Calculated properties

## triclinic C12H24CoN18O10 (space group P-1, no. 2)
r2SCAN+rVV10 results
mean atoms-in-molecules (AIM) basin volume for Co: 8.8 Å^3
mean atoms-in-molecules (AIM) basin volume for C: 5.9 Å^3
mean atoms-in-molecules (AIM) basin volume for O: 18.7 Å^3
mean atoms-in-molecules (AIM) basin volume for N: 16.5 Å^3
mean atoms-in-molecules (AIM) basin volume for H: 1.9 Å^3

## hexagonal Ga2InAu2 (space group P6_3/mmc, no. 194)
r2SCAN results
mean atoms-in-molecules (AIM) basin volume for Au: 24.6 Å^3
mean atoms-in-molecules (AIM) basin volume for In: 18.9 Å^3
mean atoms-in-molecules (AIM) basin volume for Ga: 16.3 Å^3